Mn₂Fe₃F₁₅ (C2/c, #15) | r²SCAN | net magnetization 0.00 Bohr magnetons per atom